We ran PET-OMat-S (machine-learned potential) on PtTiSi [F4̄3m] and found that its mean atomic volume is 17.1 Å^3/atom.
We ran GGA-PBE on Zn₄Mg₃S₆Se [P1] and found that its calculated maximum bandgap in the neighbourhood of the Fermi energy is 2.274 eV and its calculated energy of the lowest unoccupied state relative to the highest occupied state is 2.274 eV.
When the (110) surface of Zn₂PdPt [Pmmm] (4.4 Å thick) is calculated with GGA-PBEsol, the surface energy σ is 1.48 J m-2.
We ran r²SCAN+SOC on a zinc dopant on an aluminum site (next to 3 Al, 3 Cu, 3 Ni and 1 Pt) in Al₃CuNiPt [R3m] (sublattice concentration 1/12) and found that its D(E) averaged from about 0.4 eV below to about 0.4 eV above E_F is 0.490 states/eV per atom.
We ran SevenNet-l3i5 (machine-learned potential) on NbTaK₂O₆ [I4mm] and found that its mean atomic volume is 13.4 Å^3/atom.
We ran GGA-PBEsol on AlInS₃ [R3c] and found that its D_calc is 4.106 g/cm³, its average distance from each atom to its closest neighbor is 2.420 Å, its lattice constant a is 6.297 Å, its lattice parameter c is 16.81 Å and its avg. distance from Al to its 6 NNs is 2.436 Å.
We ran GGA-PBE on the neutral silver self-interstitial in Ag₅Au [P3̄m1] (24-atom simulation cell) and found that its D(E) averaged from about 0.4 eV below to about 0.4 eV above E_F is 0.240 states/eV per atom.
When a neutral nitrogen vacancy defect (site 3 of 6) in Nb₃TiHf₂N₆ [P3m1] (48-site supercell, all Δμ = 0 relative to the elemental phases) is calculated with SevenNet-l3i5 (machine-learned potential), the ΔE_f is 2.10 eV.
When the (110) surface of B1 manganous oxide (4.7 Å thick) is calculated with GGA-PBE (remark: not the ground state), the surface energy σ is 1.10 J m-2.
We ran LDA on the (010) surface of CuMg₂ [Fddd] (4.5 Å thick) (remark: doubtful) and found that its D(E) averaged from about 0.2 eV below to about 0.2 eV above E_F is 0.485 states/eV per atom.
We ran GGA-PBE on a neutral cobalt vacancy defect (site 1 of 3) in Al₂NiCo [Imm2] (24-atom simulation cell) and found that its D(E) averaged from about 0.4 eV below to about 0.4 eV above E_F is 0.494 states/eV per atom, its degree of spin polarisation around E_F is 1.44 %, its total spin moment m_s of the cell is 2.059 Bohr magnetons and its maximum spin magnetic moment on a single atom is 0.615 Bohr magnetons.
We ran PBE+D3(BJ) on a freestanding sheet of 3R-tungsten(IV) sulfide (5-layer stack) and found that its average distance from each atom to its closest neighbor is 2.408 Å, its distance between the outermost atomic planes is 27.37 Å and its mean layer spacing is 6.055 Å.